{"compound": "tetragonal In₅NP₄", "space_group": "I4̄", "system": "neutral indium vacancy (V(In)) (next to 1 N), 30-atom supercell, elemental reference states", "method": "DFT-PBEsol", "remark": "doubtful", "formation enthalpy [eV]": 2.90}
{"compound": "orthorhombic Ca₅Ga₂In", "space_group": "Fmmm", "system": "neutral indium self-interstitial (Inᵢ), 32-atom supercell, elemental reference states", "method": "DFT (LDA)", "remark": "doubtful: it includes the strain energy of another functional's geometry", "formation enthalpy [eV]": 0.03}
{"compound": "orthorhombic AgMo₃", "space_group": "Cmmm", "system": "neutral antisite silver on the molybdenum sublattice (Ag(Mo)) (8-fold site), 36-atom simulation cell, Mo-rich chemical potentials", "method": "SOGGA", "remark": "doubtful: it includes the strain energy of another functional's geometry", "formation enthalpy [eV]": 1.06}
{"compound": "Nb₃Se₈W", "system": "neutral antisite tungsten on the niobium sublattice (W(Nb)) (site 3 of 3) in a sheet, 36-atom supercell, elemental reference states", "method": "rev-vdW-DF2", "remark": "doubtful: it includes the strain energy of another functional's geometry", "formation enthalpy [eV]": 1.02}
{"compound": "trigonal GeSnTe₃", "space_group": "P3̄1m", "system": "neutral tin vacancy (V(Sn)), 30-atom supercell, elemental reference states", "method": "hybrid DFT (HSE06)", "remark": "doubtful: it includes the strain energy of another functional's geometry", "formation enthalpy [eV]": 1.61}
{"compound": "Ga5Al2As6Sb", "space_group": "Cm", "system": "neutral Sb-on-As antisite (site 6 of 6), 42-atom cell, from the pure elements", "method": "MACE-MPA-0 (machine-learned potential)", "formation enthalpy [eV]": 0.52}
{"compound": "triclinic CuF₆Si", "space_group": "P1̄", "system": "neutral fluorine self-interstitial (Fᵢ), 32-atom supercell, elemental reference states", "method": "DFT (r2SCAN)", "remark": "doubtful", "formation enthalpy [eV]": 1.47}
{"compound": "tetragonal NiSi₂", "space_group": "I4/mmm", "system": "neutral antisite nickel on the silicon sublattice (Ni(Si)), 24-atom supercell at -0.75% equibiaxial strain parallel to (001), Ni-rich growth conditions", "method": "PET-OMat-S (machine-learned potential)", "formation enthalpy [eV]": -0.95}
{"compound": "tetragonal AlFe₄Si₃", "space_group": "P4/mmm", "system": "neutral aluminum vacancy (V(Al)), 32-atom supercell, elemental reference states", "method": "MS1", "remark": "doubtful: it includes the strain energy of another functional's geometry", "formation enthalpy [eV]": 3.43}
{"compound": "tetragonal GaSb₂Ti₅", "space_group": "I4/mcm", "system": "neutral antimony vacancy (V(Sb)), 32-atom supercell, elemental reference states", "method": "DFT (r2SCAN)", "formation enthalpy [eV]": 3.98}
{"compound": "rhombohedral Pd₃RhTe₆", "space_group": "R3", "system": "neutral tellurium vacancy (V(Te)) (site 1 of 2), 30-atom supercell, elemental reference states", "method": "optB88-vdW", "remark": "doubtful: it includes the strain energy of another functional's geometry", "formation enthalpy [eV]": 0.95}
{"compound": "hexagonal AlAsC₂Nb₄", "space_group": "P6̄m2", "system": "neutral niobium vacancy (V(Nb)) (site 1 of 2), 32-atom supercell, elemental reference states", "method": "DFT-PBEsol", "formation enthalpy [eV]": 3.53}
{"compound": "monoclinic IrLa₄PdTe₂", "space_group": "P2/m", "system": "neutral interstitial carbon (Cᵢ), 32-atom supercell, elemental reference states", "method": "vdW-DF2", "remark": "doubtful: it includes the strain energy of another functional's geometry", "formation enthalpy [eV]": 1.81}
{"compound": "Pd2CuIn4", "space_group": "R-3m", "system": "neutral In vacancy (6-fold site), 28-atom cell, from the pure elements", "method": "DFT-PBEsol", "formation enthalpy [eV]": 2.18}
{"compound": "tetragonal Al₄Co₂Fe", "space_group": "I4/mmm", "system": "neutral antisite cobalt on the aluminum sublattice (Co(Al)), 28-atom supercell, elemental reference states", "method": "DFT (LDA)", "remark": "doubtful: it includes the strain energy of another functional's geometry", "formation enthalpy [eV]": 1.72}
{"compound": "Ga2AlP3", "space_group": "Cm", "system": "neutral Al vacancy (site 1 of 2), 36-atom cell, from the pure elements", "method": "r2SCAN+D3(BJ)", "remark": "doubtful: it includes the strain energy of another functional's geometry", "formation enthalpy [eV]": 5.47}
{"compound": "LaSc2O4", "space_group": "Fd-3m", "system": "neutral Sc-on-La antisite, 56-atom cell, from the pure elements", "method": "DFT-PBEsol", "formation enthalpy [eV]": -0.03}
{"compound": "tetragonal Mg₂Rh₂Si", "space_group": "P4/mbm", "system": "neutral antisite magnesium on the silicon sublattice (Mg(Si)), 40-atom supercell, elemental reference states", "method": "BEEF-vdW", "remark": "doubtful: it includes the strain energy of another functional's geometry", "formation enthalpy [eV]": 1.23}
{"compound": "monoclinic Mg₆PtRh", "space_group": "C2/m", "system": "neutral rhodium vacancy (V(Rh)), 32-atom supercell, elemental reference states", "method": "WC", "remark": "doubtful: it includes the strain energy of another functional's geometry", "formation enthalpy [eV]": 1.29}
{"compound": "monoclinic S₆Se₂Sn₃V", "space_group": "Cm", "system": "neutral tin vacancy (Vac(Sn)) (next to 4 S and 2 Se), 24-atom supercell, elemental reference states", "method": "DFT (r2SCAN)", "formation enthalpy [eV]": 3.47}
{"compound": "trigonal AsCoO₆Sr", "space_group": "P312", "system": "neutral interstitial fluorine (Fᵢ), 27-atom supercell, elemental reference states", "method": "hybrid DFT (HSE06)", "formation enthalpy [eV]": -2.48}
{"compound": "orthorhombic Al₂Ga₅InN₈", "space_group": "C222", "system": "neutral indium self-interstitial (Inᵢ), 32-atom supercell, elemental reference states", "method": "DFT-PBEsol", "formation enthalpy [eV]": 9.07}
{"compound": "monoclinic Al₄GaIn₂P₇", "space_group": "Cm", "system": "neutral antisite gallium on the aluminum sublattice (Ga(Al)) (site 3 of 4), 28-atom supercell, elemental reference states", "method": "DFT (LDA)", "remark": "doubtful: it includes the strain energy of another functional's geometry", "formation enthalpy [eV]": 0.45}
{"compound": "GeSi2", "space_group": "Amm2", "system": "neutral Si vacancy (site 4 of 4), 36-atom cell, Ge-rich", "method": "hybrid DFT (HSE06)", "remark": "doubtful: it includes the strain energy of another functional's geometry", "formation enthalpy [eV]": 3.55}
{"compound": "tetragonal AlInS₂", "space_group": "I4/mcm", "system": "neutral sulfur vacancy (V(S)), 32-atom supercell, elemental reference states", "method": "DFT (r2SCAN)", "formation enthalpy [eV]": 3.57}
{"compound": "tetragonal Ca₂PdSrY", "space_group": "P4/mmm", "system": "neutral calcium vacancy (V(Ca)) (site 2 of 2), 30-atom supercell, elemental reference states", "method": "DFT (r2SCAN)", "formation enthalpy [eV]": 1.34}
{"compound": "Sn4Ge11Si", "space_group": "P3m1", "system": "neutral Ge vacancy (site 9 of 11), 48-atom cell, from the pure elements", "method": "hybrid DFT (HSE06)", "remark": "doubtful: it includes the strain energy of another functional's geometry", "formation enthalpy [eV]": 1.65}
{"compound": "tetragonal Pd₃Pt₄Ru", "space_group": "I4/mmm", "system": "neutral interstitial carbon (Cᵢ), 32-atom supercell, elemental reference states", "method": "DFT (r2SCAN)", "formation enthalpy [eV]": 1.14}
{"compound": "monoclinic AlPSe₃", "space_group": "C2/m", "system": "neutral antisite selenium on the phosphorus sublattice (Se(P)), 30-atom supercell, elemental reference states", "method": "r2SCAN+D3(BJ)", "formation enthalpy [eV]": 0.77}
{"compound": "monoclinic AcNa₂Se₄Y", "space_group": "P2/m", "system": "neutral selenium vacancy (V(Se)) (next to 2 Ac, 3 Na and 1 Y), 32-atom supercell, elemental reference states", "method": "DFT-PBEsol", "formation enthalpy [eV]": 4.34}
{"compound": "AlBiO4", "space_group": "Cmmm", "system": "neutral Al vacancy, 24-atom cell, from the pure elements", "method": "hybrid DFT (HSE06)", "remark": "doubtful: it includes the strain energy of another functional's geometry", "formation enthalpy [eV]": 14.24}
{"compound": "MgYAg6", "space_group": "C2/m", "system": "neutral Ag vacancy (next to 8 Ag, 1 Mg and 3 Y), 32-atom cell, from the pure elements", "method": "PET-MAD-S 1.6 (machine-learned potential)", "formation enthalpy [eV]": 0.82}